DFT results

We ran PW91 on the (010) surface of PtNiGe2 (Pmc21) (6.0 Å film) and found that its density of states within about 0.2 eV of the Fermi level is 0.615 states/eV per atom.